1. orthorhombic Ba1 O3 Si1 [P212121]: r2SCAN meta-GGA elastic constant C11 133 GPa, elastic constant C12 48.8 GPa, elastic constant C13 33.1 GPa, elastic constant C22 110 GPa, elastic constant C23 39.4 GPa, elastic constant C33 81.3 GPa
2. MgZnV4O10 [Amm2], at 300 K: r2SCAN+U intragrain lattice thermal conductivity along a for a grain size of 100 nm 2.7 W/(m·K), lattice contribution to the thermal conductivity along b within one grain of size 100 nm 4.2 W/(m·K), lattice thermal conductivity κL of an individual 100 nm crystallite along the c axis 2.3 W/(m·K)